We ran r²SCAN on neutral interstitial H in monoclinic Zr₅YN₆ (C2/m, monoclinic) (simulation box of 36 atoms) and found that its DOS within ~0.4 eV of EF is 0.293 states/eV per atom.

When MoNiGe (Pnma) is calculated with PET-OMat-S (machine-learned potential), the ΔHf is -0.2 eV atom⁻¹.

We ran HSE06 on the neutral Nb vacancy (site 2 of 2) in monoclinic NbTaP₂ (Pc, monoclinic) (32-atom cell, chemical potentials of the pure elements) (remark: doubtful: it includes the strain energy of another functional's geometry) and found that its formation energy E_f is 5.4 eV.

We ran r²SCAN on a (0 1 0)-oriented monoclinic Sn₂Ni₃Cu₂ surface (Cm, monoclinic) (9.7 Å thick layer) and found that its mean nearest-neighbour distance is 2.432 Å, its film thickness measured between the outermost atomic centers is 8.074 Å and its shortest nearest-neighbor distance is 2.321 Å.

We ran HSE06 on a (1 1 0)-oriented cubic PtMgAs surface (F4̄3m, cubic) (8.6 Å thick layer) and found that its DOS within ~0.2 eV of EF is 0.315 states/eV per atom.

When Mn replacing Al in B2 AlCo (12.5% Mn doping) is calculated with r²SCAN, the DOS within ~0.4 eV of EF is 0.393 states/eV per atom, the electron spin polarization in an energy window around EF is 52.24 %, the cell spin magnetic moment is 5.252 Bohr magnetons and the largest on-site spin moment is 3.418 Bohr magnetons.

When a (0 1 0)-oriented monoclinic ZnCdMg₂Se₄ surface (Cm, monoclinic) (6.3 Å thick layer) is calculated with r²SCAN, the surface energy γ is 0.4 J/m2.

We ran HSE06 on the (001) surface of Al12Si (Im-3) (3.8 Å film) and found that its work function is 3.9 eV.

When CsPbIBr2 (Cmc21) is calculated with r²SCAN, the orientationally averaged effective hole mass (harmonic average) is 0.826 mₑ, the Voigt–Reuss–Hill shear modulus is 6.74 GPa, the polycrystalline Young's modulus (Hill) is 17.76 GPa, the formation energy referenced to the Cmcm phases of CsPbI₃ and CsPbBr₃ is 4.384 meV per atom, the Poisson's ratio (Voigt–Reuss–Hill average) is 0.318 and the longitudinal sound velocity vl (polycrystalline) is 2.252 km/s.

We ran PBEsol+DMFT on Al replacing Co in tetragonal Ga₂CoIr (P4/mmm, tetragonal) (1 out of 8) and found that its maximum dynamically screened moment of a d shell in the paramagnetic state is 0.325 Bohr magnetons and its maximum equal-time d-shell moment is 1.389 Bohr magnetons.

When triclinic Hg₃Cd₃Mg₂Se₂Te₆ (P1, triclinic) is calculated with r²SCAN, the ΔHf is -0.6 eV atom⁻¹.

When neutral Hf on the Al site (site 1 of 2) in orthorhombic Al₃Zr₂Hf₂ (Cmmm, orthorhombic) (simulation box of 28 atoms) is calculated with vdW-DF3-opt1, the DOS within ~0.4 eV of EF is 0.750 states/eV per atom.